Simulation summary

the aqueous oxidation of the Si-Ge bond of SiH(GeH3)2-GeH3 (a cluster model of SiGe) by peracetic acid with HF, 3 further explicit waters, etchant at 1 mol/L, its parts already together, one-step oxidation / r2SCAN-D4/SMD//B3LYP-D4 (remark: this method missed its lab check; ωB97M-V's barriers for Ge and SiGe are far above those from measured etch rates) / maximum Gibbs energy rise from the reactants or any minimum to a later transition state at 25 °C: 78.7 kJ mol⁻¹ / log10 of the per-bond transition state theory rate in s⁻¹ at 25 °C with 1 M preformed etchant complex: -1.0
reaction in which H2O2 in water oxidizes the aluminum–nitrogen bond of the AlN model cluster AlCl2(H2O)-NH2, stepwise oxidation mechanism, 3 additional explicit waters, etchant concentration 1 mol/L / DLPNO-CCSD(T)/CBS//B3LYP-D4 plus ωB97M-V/SMD solvation (remark: this method missed its lab check; B3LYP-D4 and ωB97M-V disagree, so the saddle may be misplaced; the metal has fewer neighbors than in many solids, so may react far more easily than its film; the metal may hold too few waters; ωB97M-V's barriers on metals are below measured ones) / maximum Gibbs energy rise from the reactants or any minimum to a later transition state at 25 °C: 164.5 kJ mol⁻¹ / decadic logarithm of the Eyring–Polanyi rate per bond in s⁻¹ at 25 °C with etchant at 1 mol dm⁻³: -16.0
aqueous Si–C bond cleavage in the low-k SiCOH model cluster Si(OSiH3)(OH)2–CH3 by H2O with the assistance of ethylenediamine, with 3 extra explicit water molecules and 1 M etchant, via an associative route / PBE0-D3(BJ)/SMD//B3LYP-D4 (remark: this method missed its lab check) / maximum Gibbs energy rise from the reactants or any minimum to a later transition state at 25 °C: 147.8 kJ mol⁻¹ / decadic logarithm of the Eyring–Polanyi rate per bond in s⁻¹ at 25 °C with etchant at 1 mol dm⁻³: -13.1
aqueous oxidation of the Si-Si bond of SiH2-SiH2 in the ring SiH2(SiH2)4 (a cluster model of amorphous silicon) by peracetic acid, 3 additional explicit water molecules, 1 M etchant, single-step oxidation, alternative to the lowest pathway found / PBE0-D3(BJ)/SMD//B3LYP-D4 (remark: this method missed its lab check) / maximum Gibbs energy rise from the reactants or any minimum to a later transition state at 25 °C: 97.3 kJ mol⁻¹
aqueous-phase attack of the H2PO4⁻ ion that cleaves the Si–N bond of Si(NH2)2(OH)-NH2 (a cluster representing silicon nitride), with 3 extra explicit water molecules and 1 M etchant, via an associative route / LC-ωPBE-D3(BJ)/SMD//B3LYP-D4 (remark: this method missed its lab check; ωB97M-V's Si-N barriers are far below those from measured etch rates) / maximum Gibbs energy rise from the reactants or any minimum to a later transition state at 25 °C: 22.1 kJ mol⁻¹ / decadic logarithm of the Eyring–Polanyi rate per bond in s⁻¹ at 25 °C with etchant at 1 mol dm⁻³: 8.9
aqueous cleavage of the Si-H bond of SiH(NH2)2-H (a cluster model of hydrogen-rich nitride or polysilazane) by water, 3 additional explicit water molecules, pure water, associative pathway, not the lowest one found / ωB97M-V/C-PCM//B3LYP-D4 (remark: this method missed its lab check) / maximum Gibbs energy rise from the reactants or any minimum to a later transition state at 25 °C: 85.6 kJ mol⁻¹
Ge(OH)3-SiH3 + HF2⁻ + NH4⁺ reaction (aqueous, Ge-Si cleavage, SiGe cluster model), +3 explicit H2O, [etchant] = 1 mol/L, preassociated, alternative path 2 (not the lowest), associative / ωB97M-V/C-PCM//B3LYP-D4 (remark: this method missed its lab check; a structure keeps a stray imaginary mode; ωB97M-V's barriers for Ge and SiGe are far above those from measured etch rates) / maximum Gibbs energy rise from the reactants or any minimum to a later transition state at 25 °C: 170.4 kJ mol⁻¹
cleavage of the V–O bond by aqueous F⁻ in the VO(OH)2-OVO(OH)2 cluster model of V2O5, 3 additional explicit water molecules, 1 M etchant, pathway in which the metal first binds the incoming group / PBE0-D3(BJ)/SMD//B3LYP-D4 (remark: this method missed its lab check; the vibrations don't confirm a saddle; the metal has fewer neighbors than in many solids, so may react far more easily than its film; the metal may hold too few waters; ωB97M-V's barriers on metals are below measured ones; forms with a further bridge, which can be much lower, were left out) / maximum Gibbs energy rise from the reactants or any minimum to a later transition state at 25 °C: 57.0 kJ mol⁻¹ / decadic logarithm of the Eyring–Polanyi rate per bond in s⁻¹ at 25 °C with etchant at 1 mol dm⁻³: 2.8